DFT results

chlorine replacing one host atom in the outermost plane of the tungsten (110) surface, chlorine relaxes away from the ideal site | BEEF-vdW on rescaled rev-vdW-DF2 geometries (remark: the same calculation in rev-vdW-DF2 missed its lab check on pure metals) | incorporation energy of Cl in place of W (Cl supplied by gaseous HCl minus ½ H₂, displaced atom going to crystalline W): -0.42 eV | solute segregation energy (zero at the corresponding site 4.4 Å deep, negative where this site is more stable): -5.68 eV
Sn in place of one Co atom 4.3 Å below the Co/Si-terminated CoSi(100) surface | r2SCAN+rVV10 on rescaled rev-vdW-DF2 geometries (remark: the same calculation in rev-vdW-DF2 missed its lab check on pure metals; the slab may have a lower magnetic state; the clean slab may be magnetic) | substitution energy (Sn taken from solid α-Sn, Co returned to ferromagnetic solid Co): 4.99 eV
Al in place of one Ir atom 4.4 Å below the Al/Ir-terminated IrAl(110) surface | rev-vdW-DF2 (remark: this method missed its lab check on pure metals) | substitution energy E_sub (Al on the Ir site, elemental solid reference states): 1.85 eV
Zr-substituted CoSi₂(111) (Si-terminated, one Si → Zr, site depth 6.1 Å) | RPBE on rescaled rev-vdW-DF2 geometries (remark: the same calculation in rev-vdW-DF2 missed its lab check on pure metals; the thin clean slab is slightly more stable with its upper planes slid) | substitution energy E_sub (Zr on the Si site, elemental solid reference states): 0.50 eV
Hf-substituted Al₃Ti(110) (Al-terminated, one Al → Hf, site depth 1.1 Å) | BEEF-vdW on rescaled rev-vdW-DF2 geometries (remark: the same calculation in rev-vdW-DF2 missed its lab check on pure metals) | substitution energy E_sub (Hf on the Al site, elemental solid reference states): 0.54 eV | solute segregation energy (zero at the corresponding site 4.0 Å deep, negative where this site is more stable): 0.01 eV
one Zn atom filling a monovacancy 4.0 Å beneath the Rh(110) surface | rev-vdW-DF2 (remark: this method missed its lab check on pure metals; run without spin, though it may be magnetic) | substitution energy E_sub (Zn on the Rh site, elemental solid reference states): -0.50 eV | solute segregation energy (zero at the corresponding site 5.2 Å deep, negative where this site is more stable): -0.03 eV
Sb substituting for one Si atom 4.2 Å beneath the Ru/Si-terminated (110) surface of CsCl-type RuSi | RPBE on rescaled rev-vdW-DF2 geometries (remark: the same calculation in rev-vdW-DF2 missed its lab check on pure metals) | formation energy of substitutional Sb at the Si site relative to SbH₃(g) − 3/2 H₂(g) and Si(s): 1.53 eV
Ti in place of one Cu atom 1.2 Å below the Cu(110) surface | BEEF-vdW on rescaled rev-vdW-DF2 geometries (remark: the same calculation in rev-vdW-DF2 missed its lab check on pure metals) | substitution energy E_sub (Ti on the Cu site, elemental solid reference states): 0.28 eV | solute segregation energy (zero at the corresponding site 3.7 Å deep, negative where this site is more stable): -0.02 eV
one chlorine atom incorporated on the aluminum sublattice of NiAl at 2.1 Å below the Al/Ni-terminated (110) face | RPBE on rescaled rev-vdW-DF2 geometries (remark: the same calculation in rev-vdW-DF2 missed its lab check on pure metals) | incorporation energy of Cl in place of Al (Cl supplied by gaseous HCl minus ½ H₂, displaced atom going to crystalline Al): 4.68 eV | solute segregation energy (zero at the corresponding site 4.2 Å deep, negative where this site is more stable): -0.13 eV
substitutional F at a lattice site 3.9 Å below the stepped Ru(101̄5) surface | RPBE on rescaled rev-vdW-DF2 geometries (remark: the same calculation in rev-vdW-DF2 missed its lab check on pure metals) | incorporation energy of F in place of Ru (F supplied by gaseous HF minus ½ H₂, displaced atom going to crystalline Ru): 4.66 eV
Ge in place of one N atom in the top plane of the N-terminated ε-TaN(10-11) surface, germanium relaxes away from the ideal site | BEEF-vdW on rescaled rev-vdW-DF2 geometries (remark: the same calculation in rev-vdW-DF2 missed its lab check on pure metals; metastable, as the impurity lies lower away from the site) | substitution energy (Ge taken from solid Ge, N returned to gaseous NH3 minus 3/2 H2): 1.29 eV | solute segregation energy (zero at the corresponding site 4.8 Å deep, negative where this site is more stable): -4.90 eV
sulfur incorporated at one Si lattice site 4.4 Å beneath the Si-terminated (112) surface of WSi₂ (tetragonal) | RPBE on rescaled rev-vdW-DF2 geometries (remark: the same calculation in rev-vdW-DF2 missed its lab check on pure metals) | S-for-Si substitutional energy with μ(S) = E(H₂S, gas) − E(H₂, gas) and μ(Si) = E(solid Si) per atom: 1.60 eV
Zn in place of one Ni atom 1.7 Å below the Ni/Si-terminated NiSi(111) surface, axes b < a < c | rev-vdW-DF2 (remark: this method missed its lab check on pure metals; metastable, as the impurity lies lower away from the site) | substitution energy of Zn for Ni relative to solid Zn and ferromagnetic bulk Ni: 1.68 eV | solute segregation energy (zero at the corresponding site 4.0 Å deep, negative where this site is more stable): -0.34 eV
one Zr atom filling a monovacancy 4.4 Å beneath the Mo(110) surface | r2SCAN+rVV10 on rescaled rev-vdW-DF2 geometries (remark: the same calculation in rev-vdW-DF2 missed its lab check on pure metals) | substitution energy E_sub (Zr on the Mo site, elemental solid reference states): -0.21 eV
Si-terminated MnP-type RhSi(011) with Ni substituted for one Rh atom 3.3 Å below the surface, b < a < c setting | rev-vdW-DF2 (remark: this method missed its lab check on pure metals) | E_sub (Ni replacing Rh, vs. solid Rh and FM solid Ni): 0.59 eV
one fluorine atom incorporated on the aluminum sublattice of RhAl at 2.2 Å below the Al/Rh-terminated (110) face, fluorine relaxes away from the ideal site | rev-vdW-DF2 (remark: this method missed its lab check on pure metals) | incorporation energy of F in place of Al (F supplied by gaseous HF minus ½ H₂, displaced atom going to crystalline Al): 5.10 eV | solute segregation energy (zero at the corresponding site 4.3 Å deep, negative where this site is more stable): 0.15 eV